Calculated properties

LDA run on ZrAuIn intermetallic (F-43m) finished: ΔH_f = -0.58 eV/atom
r2SCAN run on Sr4GeTe5 (I4/mmm), on the lattice of Sr4SnTe5 finished: average nearest-neighbour interatomic distance = 3.250 Å, Ge-site bond length averaged over the 6 nearest neighbours = 3.265 Å
PET-OMat-S (machine-learned potential) run on Sn4As7N (R3) finished: V/N = 23.7 Å³/atom
rev-vdW-DF2 run on BaCu2SiSe2Te2 (C2) finished: hole effective mass (harmonic mean over directions) = 1.332 m_e
r²SCAN+SOC run on GaAl3P2Sb2 (Cm) finished: average electron effective mass = 0.23 m_e
MACE-MPA-0 (machine-learned potential) run on CdPbGeO4 (Pmc21), -0.8% biaxial strain in the (100) plane finished: average in-plane stress (σ_xx + σ_yy)/2 (tensile > 0) = 2.016 GPa
PBEsol run on In2Ga4P3As3 (P3m1) (remark: doubtful: the gap is so narrow that the bands may be crossed or inverted) finished: theoretical energy gap = 0.12 eV
PET-OMat-S (machine-learned potential) run on K3Ag3Sb2 (R-3m) finished: ΔH_f = -0.35 eV/atom